First-principles data

## Mn₂SbP₂ [P6₃/mmc, no. 194]
rev-vdW-DF2 results
density of states within about 0.2 eV of the Fermi level: 0.602 states/eV per atom
spin polarisation near the Fermi level: -25.24 %
largest spin moment on one atom: 2.105 μB

## Co2Si [P63/mmc]
PBE results
density of states within about 0.2 eV of the Fermi level: 0.927 states/eV per atom

## PtCu₃ [C2/m, no. 12]
MS2 results
density of states within about 0.2 eV of the Fermi level: 0.365 states/eV per atom
mean Fermi velocity: 6.664 10⁵ m/s

## AgO₂ [P4₂/mnm, no. 136]
PW91 results
density of states within about 0.2 eV of the Fermi level: 0.444 states/eV per atom

## Heusler TiNi₂Al
PBEsol results
density of states within about 0.2 eV of the Fermi level: 0.854 states/eV per atom
mean Fermi velocity: 3.072 10⁵ m/s
shear modulus (Hill average): 71.61 GPa
Young's modulus (Hill average): 189.6 GPa
elastic constant C11: 233.4 GPa
elastic constant C12: 152.6 GPa
experiment: TiNi2Al (phase not stated): Young's modulus = 262.3 GPa (reaction phase in brazed joint, nanoindentation)

## InVCSn [P3m1], at 0.5 GPa
PBE results
density of states within about 0.2 eV of the Fermi level: 0.651 states/eV per atom
spin polarisation near the Fermi level: 37.54 %
largest spin moment on one atom: 0.394 μB

## BiRuO₃ [R3c, no. 161]
r2SCAN results
density of states within about 0.2 eV of the Fermi level: 0.569 states/eV per atom

## FeCoPdNi [Pmmm], +3% uniaxial strain along [010]
PBEsol results
density of states within about 0.2 eV of the Fermi level: 0.777 states/eV per atom
spin polarisation near the Fermi level: -61.82 %
largest spin moment on one atom: 2.908 μB
energy relative to the unstrained cell: 4.802 meV/atom
uniaxial stress, positive in tension: 4.901 GPa